First-principles data

ωB97M(2) with measured sublimation enthalpies run on reaction Ir(hfac)(CO)2(g) + 10 H2O(g) → Ir(s) + 7 CO2(g) + 15/2 H2(g) + 6 HF(g), hfac: hexafluoroacetylacetonate (remark: the same calculation in ωB97M-V missed its lab check) finished: reaction enthalpy at 298 K = -0.34 eV
CCSD(T) with measured sublimation enthalpies run on reaction WBr5(g) + 5/2 CH3CH2OH(g) → W(s) + 5/2 CH3CHO(g) + 5 HBr(g) finished: reaction enthalpy at 298 K = 2.05 eV